With PET-OMAD-S (machine-learned potential), we obtain for As substituting for Si (site 1 of 5) in Co2Ni2Si7Ge [Fmm2] (1 in 14) a substitution energy of 0.99 eV. Calculations on the (100) facet of orthorhombic TaW [Cmmm] (8.0 Å thick film) with DFT (PBEsol) yield a surface energy of 3.69 J/m². With DFT (PBE), we obtain for a neutral Nb monovacancy in rhombohedral VNbC2 [R-3m] (supercell size: 28 atoms, reference: pure elements) a defect formation energy of 4.35 eV. With DFT-LDA, we obtain for KIn4 [I4/mmm] (remark: doubtful: it includes the strain energy of another functional's geometry) an energy of formation of -0.15 eV per atom. Calculations on AlGaP2O8 [C2] with DFT (PBEsol) yield an energy of formation of -2.43 eV per atom. Calculations on a Ta-on-W substitution in orthorhombic HfWO4 [Cmmm] (substituted fraction x = 1/4) with WC yield a density of states within about 0.4 eV of the Fermi level of 0.504 states/eV per atom. Calculations on a (100) surface slab of ordered Ta0.8Nb0.2C (t_film ≈ 9 Å, surface ∥ parent {211}_cubic, outermost Ta → W) with DFT (r2SCAN) yield a work function of 4.76 eV. With optB88-vdW, we obtain for the (001) facet of anosovite-type Ta3N5 (15.4 Å thick film) (remark: doubtful: it includes the strain energy of another functional's geometry) a surface energy of 1.90 J/m². Calculations on Lu4AlNbO10 [Cc] with DFT (PBE) yield a lattice constant a of 14.86 Å, a lattice constant b of 6.854 Å and a lattice constant c of 10.64 Å. Calculations on zinc-blende GaBi [F-43m] with PBEsol+D3 yield a density of states within about 0.4 eV of the Fermi level of 0.102 states/eV per atom. Experimentally, SiO2 (P3121) has a band gap of 8.9 eV (hexagonal, direct). Calculations on alpha-quartz SiO2 [P3121] with HSE06@PBE yield a theoretical band gap of 7.53 eV. With DFT (PBEsol), we obtain for the (010) facet of orthorhombic Ga3PAs2 [Imm2] (11.8 Å thick film) an ionization potential of 5.00 eV. With DFT-LDA, we obtain for trigonal Ga2AlP2As [P3m1] a mean electronic relative permittivity of 10.45 and a long-wavelength refractive index (mean over directions) of 3.232. In experiments on MgSnO3 (phase not stated), the optical gap is 3.38 eV (film, direct allowed, spray-deposited from 1:1 Mg:Sn solution, annealed at 500 C, Tauc plot). Calculations on ilmenite MgSnO3 with DFT (PBEsol) yield a theoretical band gap of 2.71 eV. Calculations on the (110) surface of Li4BaP2 [I41/amd] (6.6 Å film) with vdW-DF-cx (remark: doubtful: it includes the strain energy of another functional's geometry) yield a surface energy of 0.78 J/m². Calculations on the (100) facet of monoclinic NiFe [C2/m] (8.2 Å thick film) with EAM (force field) yield a surface energy of 1.55 J/m².